monoclinic-phase HfO₂(1̄11) without adsorbates, one impact of a neutral 50 eV Ar atom, incidence at 30° to the normal, projectile path 0.55 Å from Hf 1.2 Å under the surface top and 1.68 Å from O 0.6 Å under the surface top, 0 K slab, depths from the highest atom of the host, negative above it | r²SCAN molecular dynamics (remark: one trajectory, not a mean) | slab kinetic energy at 0.8 fs: 0.00 eV | slab kinetic energy at 5 fs: 0.00 eV | slab kinetic energy at 9.2 fs: 0.00 eV | slab kinetic energy at 13.4 fs: 0.01 eV | slab kinetic energy at 17.7 fs: 0.16 eV | slab kinetic energy at 22.9 fs: 5.70 eV
bare Mo(110), one impact of a neutral 5 eV Cl atom, incident along the normal, on a line that passes 0.87 Å from Mo at the top and 0.84 Å from Mo 2.1 Å below the top, slab at 0 K, depths below the host's highest atom, negative above it | r²SCAN molecular dynamics (remark: one trajectory, not a mean) | slab kinetic energy at 1.3 fs: 0.00 eV | slab kinetic energy at 11.1 fs: 0.01 eV | slab kinetic energy at 20.4 fs: 0.03 eV | slab kinetic energy at 32.3 fs: 0.78 eV | slab kinetic energy at 46.8 fs: 3.74 eV | slab kinetic energy at 59.9 fs: 2.50 eV
Si(100)-(2×1), with one H on each dimer atom, after adding 5.1 HF per nm², one impact of a neutral 25 eV Ar atom, θ = 0°, aim point 0.1 Å from the topmost Si atom, impact parameters 1.17 Å to H at 1.0 Å above the top and 1.29 Å to H at 0.5 Å above the top, T = 0 K, depth positive below the host's topmost atom and negative above | r²SCAN molecular dynamics (remark: one trajectory, not a mean) | slab kinetic energy at 1.2 fs: 0.00 eV | slab kinetic energy at 7.1 fs: 0.01 eV | slab kinetic energy at 13.1 fs: 0.19 eV | slab kinetic energy at 19.1 fs: 1.28 eV | slab kinetic energy at 25.9 fs: 5.83 eV | slab kinetic energy at 27.2 fs: 8.28 eV
uncovered Cu(111) substrate, one impact of a neutral 50 eV Ar atom, incidence ⊥ surface, two top-layer Cu atoms 1.39 and 1.43 Å off the incident axis, slab T = 0 K, depth from the top host atom (+ below, − above) | r²SCAN molecular dynamics (remark: one trajectory, not a mean) | slab kinetic energy at 0.8 fs: 0.00 eV | slab kinetic energy at 5 fs: 0.00 eV | slab kinetic energy at 9.2 fs: 0.00 eV | slab kinetic energy at 13.4 fs: 0.01 eV | slab kinetic energy at 17.8 fs: 0.13 eV | slab kinetic energy at 22.7 fs: 2.72 eV